First-principles data

According to HSE, PdMn (P4/mmm) (remark: doubtful: it relaxed to a cell whose proportions differ from the given one's by over 8%) has a polycrystalline transverse sound velocity of 2.485 km/s and a Θ<sub>D</sub> (elastic) of 331.9 K. At the GFN1-xTB (tight binding) level, HfSi<sub>3</sub>C<sub>4</sub> (P-43m) (ordering with Imm2 symmetry, 50% of pairs unlike) shows a polycrystalline transverse sound velocity of 3.809 km/s and a Θ<sub>D</sub> (elastic) of 548.5 K. According to PET-OMAD-S (machine-learned potential), Cu<sub>2</sub>HgPbS<sub>3</sub>Se (P1) (ordering with P1 symmetry, 50% of pairs unlike) has a polycrystalline transverse sound velocity of 1.564 km/s and a Θ<sub>D</sub> (elastic) of 186.6 K. At the GGA-PBEsol level, SrAu<sub>2</sub>Se<sub>2</sub> (C2/c) shows a polycrystalline transverse sound velocity of 1.119 km/s and a Θ<sub>D</sub> (elastic) of 129.3 K. At the GGA-PBEsol level, Yb<sub>4</sub>Bi<sub>2</sub>O (I4/mmm) shows a polycrystalline transverse sound velocity of 1.830 km/s and a Θ<sub>D</sub> (elastic) of 208.7 K. At the PET-OMat-S (machine-learned potential) level, CuAgAl<sub>2</sub>S<sub>3</sub>Te (Pm) shows a polycrystalline transverse sound velocity of 2.085 km/s and a Θ<sub>D</sub> (elastic) of 246.0 K. At the r²SCAN level, TiCoGe (P6<sub>3</sub>mc) shows a polycrystalline transverse sound velocity of 3.174 km/s and a Θ<sub>D</sub> (elastic) of 440.3 K. According to PET-OMat-S (machine-learned potential), Sc2GeSe4 (P-1) has a polycrystalline transverse sound velocity of 2.294 km/s and a Θ<sub>D</sub> (elastic) of 261.4 K. According to PET-OMAD-S (machine-learned potential), IrRhZnAl (P-43m) has a polycrystalline transverse sound velocity of 2.869 km/s and a Θ<sub>D</sub> (elastic) of 403.2 K. According to r²SCAN, Ga<sub>2</sub>Al<sub>4</sub>P<sub>3</sub>As<sub>3</sub> (P3m1) has a polycrystalline transverse sound velocity of 3.659 km/s and a Θ<sub>D</sub> (elastic) of 434.4 K. According to DFT-LDA, AsNO (I2<sub>1</sub>2<sub>1</sub>2<sub>1</sub>) has a polycrystalline transverse sound velocity of 2.529 km/s and a Θ<sub>D</sub> (elastic) of 344.6 K. At the r²SCAN level, NdYIn<sub>2</sub>Al<sub>4</sub> (P4/mmm) shows a polycrystalline transverse sound velocity of 3.197 km/s and a Θ<sub>D</sub> (elastic) of 377.6 K.